{"compound": "MgRhZn", "system": "(001) film, about 14 Å thick (on the ordered crystal's own axes), with Cd for the outermost Mg", "method": "DFT (PBEsol)", "calculated band gap [eV]": 0.00}